First-principles data

1. CuLaSrS3 in Pnma, #62: r²SCAN average electron effective mass 0.98 m_e